Simulation summary

crystal; functional; result
P42/mnm GeO2(100) on P42/mnm MnO2(100); r²SCAN+rVV10 with HSE06 band edges; "valence-band edge of GeO2 above that of MnO2 -0.257 eV; conduction-band edge of GeO2 above that of MnO2 1.72 eV"
MgIn2S4(100)/SrTiO3(100) heterojunction; r²SCAN+rVV10 with HSE06 band edges; "valence-band edge of MgIn2S4 above that of SrTiO3 0.769 eV; conduction-band edge of MgIn2S4 above that of SrTiO3 0.160 eV"
F-43m GaP(110) on P-3m1 Ge2Sb2Te5(0001); r²SCAN+rVV10 with HSE06 band edges; "valence-band edge of GaP above that of Ge2Sb2Te5 -0.700 eV; conduction-band edge of GaP above that of Ge2Sb2Te5 1.18 eV"
Lu2Ti2O7(110)/SnO2(110) heterojunction; r²SCAN+rVV10 with HSE06 band edges; "valence-band edge of Lu2Ti2O7 above that of SnO2 0.706 eV; conduction-band edge of Lu2Ti2O7 above that of SnO2 2.13 eV"